titanium dibromide, sheet by hybrid DFT (HSE06) → electron affinity 4.1 eV
tungsten diselenide, sheet by DFT (PBEsol) → electron affinity 3.5 eV
SnGeSSe, sheet, +2% uniaxial strain along a shortest lattice vector by WC → electron affinity 3.8 eV
ZrNCl, sheet, -1.2% biaxial strain in its plane by DFT (r2SCAN) → electron affinity 4.3 eV
In2Sb2S3Te3, sheet by AM05 (remark: doubtful) → electron affinity 4.7 eV
SnPtS4, sheet by rSCAN → electron affinity 4.9 eV
germanium selenide, sheet, -2% in-plane uniaxial strain perpendicular to the shortest lattice vector by DFT-LDA → electron affinity 3.7 eV
SnO, sheet, -0.5% biaxial strain in its plane by DFT (PBE) → electron affinity 2.8 eV
ZrSeTe, sheet by r2SCAN+SOC (remark: doubtful) → electron affinity 5.2 eV
ordered MoTe1.5S0.5, sheet, biaxially strained in plane by +1.2% by HSE06@PBE (remark: doubtful) → electron affinity 3.5 eV
AuCuO4Br2, sheet by LDA+U → electron affinity 6.1 eV
GaIn5Se6, sheet by hybrid DFT (HSE06) (remark: doubtful) → electron affinity 3.9 eV
ordered InSe0.5S0.5, sheet, biaxially strained in plane by +2.4% by hybrid DFT (HSE06) (remark: doubtful) → electron affinity 4.4 eV
ordered Bi2Se0.5Te2.5, sheet, εyy = +3.6%, other strain components zero, y in-plane and ⊥ shortest lattice vector by DFT (PBEsol) → electron affinity 4.9 eV
indium monosulfide, sheet by PW91+SOC → electron affinity 3.7 eV
MgCaCl4, sheet by DFT (PBE) → electron affinity 2.7 eV